When NaGeBO4 (space group I-4) is calculated with r²SCAN, the enthalpy of formation is -2.19 eV/atom.
When Rb2Ba6Sb5HO (space group I4/mcm) is calculated with r²SCAN, the enthalpy of formation is -1.29 eV/atom.
When TiPb4O6 (space group Cc) is calculated with r2SCAN+rVV10, the enthalpy of formation is -1.76 eV/atom.
We ran r²SCAN on VSnO4 (space group I41md) and found that its enthalpy of formation is -2.21 eV/atom.
We ran r2SCAN+U on V6SnO12 (space group I4/m) and found that its enthalpy of formation is -2.34 eV/atom.
When Cu2GeTe2Se (space group Cc) is calculated with r²SCAN, the enthalpy of formation is -0.14 eV/atom.
When Sn3Sr (space group I4/mmm) is calculated with r²SCAN, the enthalpy of formation is -0.41 eV/atom.
When MgCsBr3 (space group P63/mmc) is calculated with r2SCAN+rVV10, the enthalpy of formation is -1.91 eV/atom.